First-principles data

MgYSc [P4/nmm] | SevenNet-l3i5 (machine-learned potential) | cell volume per atom 27 Å^3/atom
Cr2B, (010) film, about 7 Å thick, with Mo for the outermost Cr | r2SCAN meta-GGA (remark: doubtful) | computed band gap 0.0 eV
rhombohedral Sc4AgZnGa2 [R-3m], neutral vacancy on the gallium sublattice, 32 atoms per supercell | HSE06 hybrid DFT | DOS within ~0.4 eV of EF 0.552 states/eV per atom
(010)-oriented orthorhombic ScZr4In surface [Cmmm], 14.1 Å slab | DFT-LDA | DOS within ~0.2 eV of EF 1.518 states/eV per atom
tetragonal VPt14Ni [P4/mmm], neutral hydrogen in an interstitial position, pure-element reservoirs, 32-atom supercell | MACE-MPA-0 (machine-learned potential) | formation enthalpy 0.4 eV
rhombohedral Ti4Pt3NiGe4 [R3m], palladium dopant on a nickel site, substituted fraction x = 1/4 | HSE06 hybrid DFT | energy of substitution -0.2 eV
orthorhombic ZrNb2C2 [Immm] | PET-OMAD-S (machine-learned potential) | Hill shear modulus 132.9 GPa | Hill Young's modulus EH 325.6 GPa | Voigt-Reuss-Hill Poisson ratio ν_VRH 0.225 | polycrystalline P-wave velocity 7.180 km s⁻¹ | transverse wave speed cT in a polycrystalline solid 4.276 km s⁻¹ | elastic-constant Debye temperature TD 588.2 K
Ca5Hg3 [Fmmm], Ga substituting for Hg (9-fold site), 1 in 12 | r2SCAN meta-GGA | lattice parameter along the a axis 11.37 Å | b lattice parameter 11.52 Å | c-axis length 14.96 Å | average distance from the impurity site to the 9 nearest atoms 3.150 Å | atomic volume change ΔΩ/Ω0 -0.454 %
cubic Ti6Pt7Al16 [Fm-3m], gold dopant on a platinum site (site 1 of 2), substituted fraction x = 1/7 | r2SCAN meta-GGA | DOS within ~0.4 eV of EF 0.294 states/eV per atom
tetragonal NbAlC [P4/nmm], neutral vacancy on the aluminum sublattice, pure-element reservoirs, 48-atom supercell | HSE06 hybrid DFT (remark: doubtful: it includes the strain energy of another functional's geometry) | formation enthalpy 0.4 eV
rhombohedral HfSeH2 [R-3m], ultrathin sheet, 1L nanosheet | r2SCAN+D3(BJ) | IP 5.8 eV
orthorhombic Rh5In6 [Immm] | MS-PBEl | DOS within ~0.4 eV of EF 0.406 states/eV per atom
hexagonal Ti5CuSb3 [P63/mcm] | v2-sregTM | DOS within ~0.4 eV of EF 0.728 states/eV per atom
La2Ni2In [P4/mbm], (100) surface, 11.3 Å film | DFT (PBEsol) | surface energy per unit area 1.2 J m-2
(11-20)-oriented rhombohedral In3Al2N4As surface [R3m], 3.5 Å slab | HSEsol (remark: doubtful: it includes the strain energy of another functional's geometry) | surface energy per unit area 0.8 J m-2
(11-20)-oriented trigonal TiTa6Nb2 surface [P-3m1], 4.6 Å slab | HSEsol | computed band gap 0.0 eV
orthorhombic TiPdSi [Pnma], gallium dopant on a silicon site, substituted fraction x = 1/16 | optB86b-vdW (remark: doubtful: it includes the strain energy of another functional's geometry) | energy of substitution 0.8 eV
(100)-oriented orthorhombic Sc5Bi surface [Cmmm], 6.7 Å slab | HSE06 hybrid DFT (remark: doubtful: it includes the strain energy of another functional's geometry) | surface energy per unit area 1.0 J m-2
tetragonal Sr2Zn5Sn3 [P4mm], neutral vacancy on the strontium sublattice (next to 4 Sn and 12 Zn), pure-element reservoirs, 30-atom supercell | DFT-LDA (remark: doubtful: it includes the strain energy of another functional's geometry) | formation enthalpy 3.3 eV
cubic MgTaRuCo [F-43m], nickel dopant on a cobalt site, substituted fraction x = 1/8 | r2SCAN meta-GGA | DOS within ~0.4 eV of EF 0.352 states/eV per atom
(101)-oriented tetragonal Ti5WCo4 surface [P4/mmm], 11.8 Å slab | HISS | computed band gap 0.0 eV
monoclinic Ti2VO5 [C2/c], hafnium dopant on a titanium site, substituted fraction x = 1/8 | r2SCAN meta-GGA | energy of substitution -0.8 eV
(010)-oriented monoclinic Fe9Ge surface [C2/m], 6.0 Å slab | HSE06 hybrid DFT | electron work function 4.5 eV
Cs4BaCaCl4IBr3 [Amm2] | r2SCAN meta-GGA | E_f -2.4 eV per atom
tetragonal In4Ga2P3As3 [P-4m2], neutral indium-on-arsenic antisite defect (next to 4 Ga), 24 atoms per supercell | DFT (PBEsol) (remark: doubtful) | net spin magnetisation per cell 0.221 μB | highest spin magnetic moment among all atomic sites 0.034 μB
Zr4NbC4 [I4/m] | HSE06 hybrid DFT | DOS within ~0.2 eV of EF 0.415 states/eV per atom
hexagonal ordered NaSe0.5S0.5 [P63mc] | DFT (PBEsol) (remark: doubtful) | static εr 9
trigonal LiCo6Ge6 [P-31m], gallium dopant on a germanium site (site 3 of 3), substituted fraction x = 1/18 | HSE06 hybrid DFT | energy of substitution 0.3 eV
TiNb3C2N2 [I4/mmm], neutral N interstitial, 32-atom cell, from the pure elements | PET-OMat-S (machine-learned potential) | formation enthalpy 3.0 eV
rhombohedral Ag3Cu2Al2 [R3m] | PET-MAD-S 1.6 (machine-learned potential) | elastic constant C44 32.92 GPa | Voigt-Reuss-Hill Poisson ratio ν_VRH 0.342 | polycrystalline P-wave velocity 4.306 km s⁻¹ | transverse wave speed cT in a polycrystalline solid 2.112 km s⁻¹ | elastic-constant Debye temperature TD 285.1 K
chalcopyrite AIS, lead dopant on an indium site, substituted fraction x = 1/8 | HSE06 hybrid DFT (remark: doubtful: it includes the strain energy of another functional's geometry) | energy of substitution 1.8 eV
monoclinic Pb4Cd3Te2SSe4 [Cm] | r2SCAN meta-GGA | cell volume per atom 29 Å^3/atom